## LiNaK$_2$SSe (Pmm2, #25)
DFT-HSE06 results
remark: doubtful: it includes the strain energy of another functional's geometry
enthalpy of mixing ΔH$_{mix}$ from the P4mm end members K$_2$Li$_2$SSe and K$_2$Na$_2$SSe: 27.47 meV atom⁻¹

## LiNa$_3$K$_4$S$_2$Se$_2$ (Fmm2, #42)
DFT (LDA) results
enthalpy of mixing ΔH$_{mix}$ from the P4mm end members K$_2$Li$_2$SSe and K$_2$Na$_2$SSe: 12.88 meV atom⁻¹